Calculated properties

MnFeCo3Ni3 [P4mm], cobalt-site iridium (next to 4 Co, 4 Mn and 4 Ni), 16.7% Ir
functional: DFT-PBE
density of electronic states g(E) within roughly 0.4 eV on either side of the Fermi level: 1.119 states/eV per atom
DOS spin polarization near EF: -2.02 %
cell spin magnetic moment: 20.11 μB
max. atomic spin moment ms: 2.694 μB

Sr2TiVO6 [P4/mmm]
functional: WC
mean atomic volume: 11.5 Å³ per atom

Al2SeS [P63mc], sheet, 1 layer
functional: HSE06@PBE
remark: doubtful
ionisation energy: 6.58 eV

(110) B2 VMn surface, 8.0 Å film
functional: DFT-PBEsol
remark: doubtful
density of electronic states g(E) within roughly 0.2 eV on either side of the Fermi level: 1.027 states/eV per atom

ordered GaP0.5Sb0.5 [P-4m2], neutral phosphorus on the antimony site, under +1% of biaxial strain in the (001) plane, 32-atom cell, from the pure elements
functional: DFT-PBEsol
formation energy E_f: -0.58 eV

WMoS4 [Cm]
functional: r2SCAN+D3(BJ)
mean interlayer distance: 6.160 angstrom

SnSi2 [Imma]
functional: PET-MAD-S 1.6 (machine-learned potential)
mean atomic volume: 24.6 Å³ per atom

TaSi4C5 [P3m1], Sb substituting for Si (site 1 of 4), 1 in 16
functional: DFT-r2SCAN
a-axis length: 3.146 angstrom
unit-cell parameter c: 13.23 angstrom
average distance from the impurity site to the 4 nearest atoms: 2.077 angstrom
per-atom volume change ΔV/V0: 2.128 %

NbReSi [P31m]
functional: DFT-PBEsol
density of electronic states g(E) within roughly 0.4 eV on either side of the Fermi level: 0.581 states/eV per atom

PtNi2Al3 [Cmmm]
functional: DFT-PBE
density of electronic states g(E) within roughly 0.2 eV on either side of the Fermi level: 0.391 states/eV per atom

(110) VNbN2 surface [Cmc21], 11.8 Å film
functional: DFT-PBEsol
work function: 2.94 eV

ordered Zn0.2Hg0.8S [F222]
functional: DFT-PBE
mean atomic volume: 25.5 Å³ per atom

NiIr [P4/mmm]
functional: DFT-PBE
mean atomic volume: 12.8 Å³ per atom

(11-20) Ge3SSeTe surface [P3m1], 9.9 Å film
functional: DFT (LDA)
ionisation energy: 4.89 eV

HfTaC2 [P4/mmm]
functional: DFT-PBEsol
C33: 657.2 GPa
C44: 189.4 GPa
VRH Poisson's ratio: 0.210

In4Sb3As [P-43m], neutral As interstitial, 32-atom cell, from the pure elements
functional: DFT (LDA)
remark: doubtful: it includes the strain energy of another functional's geometry
formation energy E_f: 1.55 eV

(100) beta-gallium oxide surface [C2/m], 6.0 Å film
functional: HSE06@PBE
calculated minimum direct energy gap: 3.986 eV
observed: bulk Ga2O3 (β, C2/m): smallest direct gap 4.9 eV (ARPES)

TaNb3N4 [P-6m2], C substituting for N (next to 6 Nb), 1 in 16
functional: DFT-PBEsol
a-axis length: 2.937 angstrom
unit-cell parameter c: 11.43 angstrom
average distance from the impurity site to the 6 nearest atoms: 2.214 angstrom
per-atom volume change ΔV/V0: 0.253 %

bcc magnesium
functional: DFT-PBEsol
density ρ: 1.804 g/cm³
average distance from Mg to its 8 nearest neighbors: 3.075 angstrom
observed: Mg (P63/mmc): density 1.74 g/cm³ (cast)

Pd (palladium), (001) face, 5.8 Å film
functional: PW91
density of electronic states g(E) within roughly 0.2 eV on either side of the Fermi level: 2.202 states/eV per atom

β-Ge3N4 [P63/m], C substituting for N (site 1 of 2), 1 in 16
functional: DFT (LDA)
cell spin magnetic moment: 1 μB
max. atomic spin moment ms: 0.767 μB

TaNbAs2P2 [Cm]
functional: DFT-PBEsol
mean atomic volume: 16.6 Å³ per atom

SiC (silicon carbide) [P3m1], silicon-site aluminum (site 2 of 5), 1 in 20
functional: DFT-PBE
remark: doubtful: it includes the strain energy of another functional's geometry
substitution energy: 1.59 eV

Au (gold), (111) face, 11.8 Å film
functional: WC
remark: doubtful: it includes the strain energy of another functional's geometry
specific surface energy: 0.97 J/m2
observed: Au (fcc, Fm-3m): mean surface energy 1.4 J/m²